r2SCAN+rVV10 gives the reaction O-H* + InI3 → O-InI2* + HI (first ligand exchange) on hydroxylated (111) surface of bixbyite-type In2O3, bearing 3.4 bridging OH groups per square nanometre (1.78 nm² cell) a length of the newly formed In-O bond in the product of 2.08 Å. r2SCAN+rVV10 gives the reaction Zn-O-H* + InMe3 → Zn-O-InMe2* + CH4 (next cycle's ligand exchange; following O-H* + ZnMe2 → O-ZnMe* + CH4 and then O-ZnMe* + H2O → O-Zn(OH)* + CH4; the grafted Zn is bonded to one O and one OH of the surface) on (101)-oriented alpha-cristobalite SiO2 with a silanol number of 4.9 OH/nm2 (all single silanols) (1.63 nm² cell) (remark: other bonds change too) a new In-O bond length in the product of 2.19 Å.